First-principles data

ωB97X-D3(BJ) gives gaseous RhCl2⁻ (triplet, anion of: rhodium dichloride) a Hirshfeld charge on the Rh atom of -0.02 e, a Hirshfeld charge on each Cl atom of -0.49 e, a Hirshfeld spin population on the Rh atom of 1.81 and a Hirshfeld spin population on each Cl atom of 0.10.
r2SCAN+rVV10 predicts that polar o-HfO2 with 3.12% of the cations replaced by Ba and 1.56% of the O sites left vacant as compensation (zero stress, single Hf31BaO63 SQS, single domain, axis 1 ∥ long axis, axis 3 ∥ P (fluorite reference)) (remark: not checked against measurements) has a piezoelectric constant d33 of -2.1 pm/V, a piezoelectric constant d31 of -2.5 pm/V, a piezoelectric constant d32 of -2.6 pm/V, a piezoelectric constant d15 of -2.7 pm/V, a piezoelectric constant d24 of 5.8 pm/V and a piezoelectric constant d33,f of a clamped film (along c) of -3.72 pm/V.
HSE gives regular Si–Si bond near the Si(001)/Si4O5N2 interface (0.1 Å into the amorphous Si4O5N2 from interface 2, total charge 0, reaction: among the atoms of Si-Si + H2O, a step that breaks Si-Si and O-H and forms Si-H, Si-O and Si-H) (remark: one path at one site in one model; a more direct path may be much lower; not checked against measurements) a forward barrier of 2.17 eV and a reverse barrier of 0.65 eV.
rev-vdW-DF2//r2SCAN+rVV10 gives the removal of one surface atom as H2O(g) on initially bare anatase TiO2(101), after adsorbing 7.8 HCl per nm² (1.16 nm² cell) (remark: not checked against measurements; an upper bound) a removal energy (at the easiest site found, with any ligands taken from the surface) of 0.56 eV.
transition-state theory on HSE06-D3(BJ)//r2SCAN+rVV10 predicts that bis(ethylcyclopentadienyl)ruthenium adsorbed on native copper oxide modeled as Cu2O(100) with 5.6 bridging OH nm⁻² (in-plane cell area 1.43 nm²) (remark: not checked against measurements) has a Arrhenius activation energy of molecular desorption (250 °C) of 1.15 eV, a log10 of the rate constant of molecular desorption in s⁻¹ (150 °C) of 4.0, a log10 of the rate constant of molecular desorption in s⁻¹ (250 °C) of 6.6, a log10 of the rate constant of molecular desorption in s⁻¹ (350 °C) of 8.4 and a log10 of the rate constant of molecular desorption in s⁻¹ (450 °C) of 9.6.
r2SCAN+rVV10 predicts that one H2O molecule in amorphous-phase SiO2 (at the bottleneck of one simulation cell, within a ring of 11 Si and 11 O, centered 2.18 Å from the nearest atom of the unperturbed glass, shortest contact H···O 1.71 Å) (remark: this method missed its lab check on average over such films; a learned potential made the glass; a lower path may be missing; the top is approximate, as no saddle converged) has a barrier to permeation (highest point of the easiest path through the glass, relative to the free gas) of 0.14 eV, a barrier to diffusion (highest point of the easiest path through the glass, relative to the lowest site) of 0.73 eV and a zero-point correction to the barrier to permeation of 0.10 eV.
rev-vdW-DF2 gives the Al(CH3CH(CH2)CH3)F surface species on Al3Ta(110) cut so that Al forms the outermost layer a net Bader charge on the adsorbate of -0.34 e, a work function change on adsorption (one adsorbate per 1.4 nm²) of -0.13 eV and a highest harmonic wavenumber of the adsorbate of 3002 cm-1.
r2SCAN-D4//ωB97X-D3(BJ) gives the gas-phase dissociative ionization e⁻ + Ta(NtBu)(OH)3 → Ta(OH)3⁺ + NtBu + 2 e⁻ (remark: not checked against measurements) a thermochemical threshold energy at 0 K of 12.03 eV.
r2SCAN+rVV10 gives MoCl5 adsorbed on a full inhibitor layer of bis(dimethylamino)dimethylsilane (bound by SiMe2(NMe2)2 + H* → SiC4H12N* + C2H7N; 3.1 per nm²), less one molecule per cell, on non-crystalline Ta2O5 with 4.7 surface OH groups per square nanometer (in-plane cell area 1.27 nm²) (remark: not checked against measurements; one patch of a glass that a learned potential made; the adsorbed precursor is ionized, so this holds only at about one per cell; the slab has a lower form) a molecular adsorption energy (negative if bound) of -1.01 eV.
PBEsol ΔSCF on r2SCAN geometries gives an O atom (bonded to 3 Hf at 2.12 to 2.42 Å and 1 Ti at 2.14 Å; 2.5 Å from the defect's centre; 2.2 Å into the amorphous HfO2 from the electrode's outer plane) at an O vacancy (4.3 Å into the amorphous HfO2 from the electrode's outer plane) in a stack of TiN(001)/a-HfO2/TiN(001) stack (remark: atoms' shifts narrowly missed their lab check; one small model of the interface; the stack has a lower, rebuilt form; the oxide's binding energies are probably too high) a core-level O 1s binding energy (from the Fermi level, calibrated to one measured line) of 531.03 eV.
r2SCAN+rVV10//rev-vdW-DF2 predicts that CNH on Si-terminated NiSi2(111) (remark: the same calculation in rev-vdW-DF2 missed its lab check) has a formation energy (against CH4(g), NH3(g) and H2(g)) of 2.96 eV.
scalar-relativistic r2SCAN gives an isolated pair of neutral Ge and Sr atoms (lowest electronic state found, classical scattering by the repulsive part of the potential, by centre-of-mass energy) (remark: not checked against measurements) a momentum-transfer cross section (at 100 eV) of 4.42 Å², a momentum-transfer cross section (at 300 eV) of 2.66 Å², a momentum-transfer cross section (at 1000 eV) of 1.43 Å² and a momentum-transfer cross section (at 3000 eV) of 0.757 Å².